Calculated properties

compound & space group & case & theory & WF [eV] \\
\hline
zirconium monogermanide (100) surface & P2_13 & - & r²SCAN & 4.37 \\
Li3Sn7Te10 & P4/mmm & (112) surface & r²SCAN & 4.81 \\
FeNZr3 (130) surface & Cmcm & - & r²SCAN & 3.75 \\
AlCuTm2 (110) surface & P4/mmm & - & r²SCAN & 3.58 \\
CoFe6Mn (11-20) surface & R-3m & - & r²SCAN & 4.72 \\
N4Sc5Zr (013) surface & F222 & - & r²SCAN+rVV10 & 2.84 \\
Al5GeZr2 (001) surface & Cmmm & - & r²SCAN & 3.95 \\
Cr4Mn4Mo4Si23 (401) surface & C2 & no spin & r²SCAN & 4.52 \\
L21 GeMnRh2 (211) surface & - & - & r²SCAN & 4.22 \\
Cu4Se5S & Pmmn & (101) surface & r²SCAN & 5.46 \\
InMn2Ni3 (10-14) surface & P-3m1 & - & r²SCAN & 4.55 \\
Y3Ge8 & Immm & (105) surface & r²SCAN & 4.04 \\
C2Hf4N3Ti2 (10-1) surface & C2/m & - & PBEsol & 3.35 \\
S3Sc2Tl (0001) surface & P-3m1 & - & r²SCAN+rVV10 & 2.62 \\
Fe3Pt & Pm-3n & (310) surface & r²SCAN+rVV10 & 4.37 \\
Sc2HgB3 & P-3m1 & (0001) surface & r²SCAN & 4.27 \\
La2NS (10-10) surface & P6_3/mmc & - & r²SCAN & 2.26 \\
CoFeMn (110) surface & P2_1/m & - & r²SCAN & 3.80 \\
A15 Nb3Sb (211) surface & - & - & r²SCAN & 3.80 \\
GePa (100) surface & Fm-3m & - & r²SCAN & 3.67 \\
Al2FeSi2W (001) surface & Pmma & no spin & r²SCAN & 3.22 \\
Ir3RuY2 (10-14) surface & R-3m & - & r²SCAN & 3.94 \\
Co2NiSi (110) surface & F-43m & - & r²SCAN & 4.86 \\
B3Co2Fe3 (102) surface & I-42m & - & r²SCAN & 4.79 \\
Nb7Ni3O20 (001) surface & P-1 & - & r²SCAN & 4.15 \\
Hf3Au2N2 & Pmmn & (001) surface & r²SCAN & 4.13 \\
NiPd3Si4 (001) surface & P2_1/m & no spin & r²SCAN & 4.67 \\
Ga6La (201) surface & C2/m & - & r²SCAN & 3.98 \\
Ga4Th (0001) surface & P6/mmm & - & r²SCAN & 4.61 \\
GaO2Sr5 (021) surface & Cmmm & - & r²SCAN & 2.58 \\
CoNi2 & Cmcm & (021) surface & r²SCAN & 4.82 \\
AsHf4N4Te (0001) surface & P6_3/mmc & - & r²SCAN & 5.42 \\